First-principles data

[r2SCAN] Y3ScO6 [#148]: electronic permittivity by r2SCAN = 3.86
[r2SCAN+rVV10 with HSE06 band edges] Fm-3m Pt(110) on F-43m CuBr(110) (remark: this method failed a lab check: a barrier's change between two metals on one substrate): electron barrier = 1.22 eV, hole barrier = 0.965 eV
[r2SCAN] BaGa/amorphous HfO2 interface (remark: a learned potential made the glass): work function of the parted electrode = 2.31 eV, unrelaxed work of separation = 2.20 J/m²
[r2SCAN with HSE06 band edges] AlNi/amorphous ZrO2 interface (remark: a learned potential made the glass; doubtful): hole barrier = 4.02 eV
[r2SCAN+rVV10 with HSE06 band edges] cubic ZrC(100) deposited on trigonal BaMg2Sb2(0001), fit 2 (remark: this method failed a lab check: a barrier's change between two metals on one substrate): electron barrier = 0.122 eV, hole barrier = 1.04 eV
[r2SCAN] AuPt/amorphous SiO2 interface (remark: a learned potential made the glass): effective work function = 5.04 eV, work function of the parted electrode = 5.28 eV, unrelaxed work of separation = 0.229 J/m²
[r2SCAN+rVV10] cubic TmAu(110)/monoclinic As2Se3(010) (remark: this method failed a lab check: work of separation): work of separation = 1.74 J/m²
[r2SCAN+rVV10] MoSi2-type TaNi2(001)/SnSe(010) [Cmcm]: shortest distance across = 2.57 Å, interface dipole = 1.09 eV
[r2SCAN+rVV10] orthorhombic LaGaO3(100)/cubic CsHgF3(110): work of separation = 1.51 J/m², shortest distance across = 1.92 Å, interface dipole = 0.743 eV
[r2SCAN+rVV10 with HSE06 band edges] P-3m1 CaCd2P2(10-11) on Fd-3m Si(111), fit 3: valence offset (film less substrate) = -0.211 eV, conduction offset (film less substrate) = 0.292 eV
[r2SCAN+rVV10] cubic ZrRu(110)/orthorhombic Ta3N5(001) (remark: this method failed a lab check: work of separation): work of separation = 3.00 J/m²
[HSE06 with r2SCAN's spin-orbit shift] SnS2/MoSi2N4 van der Waals heterostructure: calculated lower sheet's gap = 2.40 eV, calculated upper sheet's gap = 2.46 eV
[r2SCAN+rVV10] cubic BaO(100)/cubic LaAlO3(100): work of separation = 2.71 J/m², shortest distance across = 1.86 Å, interface dipole = -2.58 eV
[r2SCAN] a-SiO2/a-HfO2 interface with Ti–Ba oxide interlayer (cation ratio 75:25) (remark: a learned potential made the glass): threshold shift = -0.493 V, added thickness = 2.57 Å, energy per cation from its crystalline oxide = -0.462 eV
[r2SCAN+rVV10] tetragonal TeO2(100)/rhombohedral ScBO3(10-14): work of separation = 0.706 J/m², shortest distance across = 2.13 Å, interface dipole = -0.803 eV
[r2SCAN+rVV10] ScHfZr [#63], partner: GaN(10-10), face: (0 1 0): work of adhesion to GaN(10−10) by r2SCAN+rVV10 = 3.84 J/m², wetting ratio with GaN(10−10) by r2SCAN+rVV10 = 1.05, energy of the interface with GaN(10−10) by r2SCAN+rVV10 = 0.08 J/m²